DFT results

[TASK] PbBiSbB2O7 [R3]: hole mass (harmonic mean over directions) = 0.676 m_e